With PET-MAD-S 1.6 (machine-learned potential), we obtain for Pd2AuCu2 (C2/m, no. 12) an incompressibility of 146 GPa.